Calculations on the recoil ejection of Cl from the surface of initially bare TiN(100), then modified (N replaced by 3 Cl: 1.4 per nm²) (kick along the outward normal to the Cl atom, which has 4 Cl-Ti bonds to the surface and lies 0.95 Å below the highest atom, 0.71 nm² cell at 0 K, one trajectory after a recoil of 4.784 eV) with r2SCAN molecular dynamics (remark: the fragment may still share charge with the slab where its flight was stopped) yield a F_restoring on Cl at t = 10.17 fs of 1.52 eV/Å, a F_restoring on Cl at t = 21.81 fs of 1.86 eV/Å, a F_restoring on Cl at t = 35.2 fs of 1.62 eV/Å, a F_restoring on Cl at t = 48.24 fs of 1.30 eV/Å, a F_restoring on Cl at t = 65.08 fs of 0.82 eV/Å and a F_restoring on Cl at t = 87.53 fs of 0.44 eV/Å.